Calculated properties

crystal  symmetry  case  functional  remark  result
Cu<sub>2</sub>SrBaS<sub>2</sub>F<sub>2</sub>  P4mm  sheared by +1.2% between the [110] and [001] axes  DD-r²SCANH  -  calculated E<sub>g</sub>^dir 3.485 eV
SnZnMn  P4/nmm  constrained to the MnZnGe lattice  HISS  without LO-TO splitting  highest optical phonon frequency at Γ 255 cm-1
Nd<sub>3</sub>SiN  Pm-3m  -  GGA-PBEsol  doubtful  density of states within about 0.2 eV of the Fermi energy 5.007 states/eV per atom
Cd<sub>3</sub>MgSSe<sub>3</sub>  R3m  +2% biaxial (0001) strain at constant perpendicular cell length  DD-RSH-CAM  -  calculated E<sub>g</sub>^dir 2.258 eV